| Crystal | Symmetry | Case | Functional | Remark | γ_surf [J m-2] | experiment |
|---|---|---|---|---|---|---|
| bcc elemental tantalum | - | (1 1 0) surface plane, 13.9 Å thick layer | PBE | - | 2.34 | Ta (bcc, Im-3m): mean surface energy = 2.8 J/m² |
| Zn₃STe₂ | P3m1 | (112̄0) surface plane, 8.3 Å thick layer | rSCAN | doubtful: it includes the strain energy of another functional's geometry | 0.24 | - |
| C54 TiSi2 | Fddd | (100) surface, 4.8 Å film | PET-OMat-S (machine-learned potential) | - | 1.93 | - |
| FeCoN | Pmn21 | (100) surface, 7.0 Å film | PBE | - | 1.59 | - |
| MoGeSi | I4mm | (100) surface, 4.9 Å film | PBE | - | 2.10 | - |
| bcc elemental iron | Im3̄m | (0 0 1) surface plane, 9.8 Å thick layer | SevenNet-l3i5 (machine-learned potential) | - | 2.28 | Fe (Im-3m): mean surface energy = 2 J/m² (rounded value) |
| marcasite iron ditelluride | Pnnm | (0 1 0) surface plane, 15.6 Å thick layer | RPBE | doubtful: it includes the strain energy of another functional's geometry | 0.66 | - |
| pyrite-type nickel disulphide | Pa3̄ | (1 1 0) surface plane, 7.8 Å thick layer | PBEsol | - | 0.72 | - |
| LiPdAgIn | F-43m | (110) surface, 6.8 Å film | PBE | doubtful: it includes the strain energy of another functional's geometry | 0.89 | - |
| SrPdZnSi₂ | I4̄m2 | (1 0 0) surface plane, 4.3 Å thick layer | LDA | doubtful: it includes the strain energy of another functional's geometry | 1.16 | - |
| RuTe2 | Pa-3 | (001) surface, 9.7 Å film | PBE | - | 0.81 | - |
| Ta₂NbCN₂ | Amm2 | (0 1 0) surface plane, 18.5 Å thick layer | r2SCAN | doubtful: it includes the strain energy of another functional's geometry | 3.33 | - |